Computed values

Crystal, Symmetry, Case, Method, Remark, log10 of the equilibrium concentration of dissolved H in atoms per host atom at 800 °C
Nb4N3, I4/mmm, "interstitial H, under 1 bar of H2, if no compound forms", RPBE on rescaled r2SCAN geometries, not checked against measurements, -2.1